Simulation summary

Q: What does RPBE//r2SCAN+rVV10 give for the reaction Cl* + SiMe3* → SiMe3Cl (ligand's removal by a reducing agent's fragment; following SiMe3Cl → SiMe3* + Cl*; the grafted Si is bonded to three Ru of the surface) on clean ruthenium (0001) surface (in-plane supercell area 1.01 nm²) (remark: not checked against measurements)?
A: The reaction energy to the separated products is 0.15 eV, the ΔE(ads. products), pre-desorption reaction energy is 0.49 eV and the energy of desorption of the gaseous product is -0.34 eV.

Task: estimate the r2SCAN+rVV10//rev-vdW-DF2 result for SiI3CH3* dissociation to CH3* + SiI3* on Mo3Si(110)-Si (remark: not checked against measurements).
Answer: ΔE_rxn (species adsorbed separately) -0.01 eV

Task: estimate the optB88-vdW//r2SCAN+rVV10 result for the reaction Hf(NEtMe)4 → C12H31HfN4* + H* (by C-H scission; Hf(NEtMe)4 = tetrakis(ethylmethylamido)hafnium) at a full inhibitor layer of butanethiol (bound by BuSH → C4H9* + S* + ½ H2; 2.7 per nm²), less one molecule per cell, on W(110) (clean surface) (in-plane cell area 1.48 nm²) (remark: not checked against measurements; a product has no bond to the surface, and might desorb).
Answer: ΔE_rxn (separated reactants → adsorbed products) -1.05 eV

Task: estimate the optB88-vdW//rev-vdW-DF2 result for the dissociation step *Ti(NH2)I3 → *TiI3 + *NH2 on the (100) facet of TiN terminated by both N and Ti (remark: this method puts whole depositions too far uphill).
Answer: ΔE_rxn (species adsorbed separately) 1.50 eV